DFT results

crystal  symmetry  theory  N(EF) [per eV per atom]
Mg6Pd5Bi  Immm, #71  r2SCAN  0.29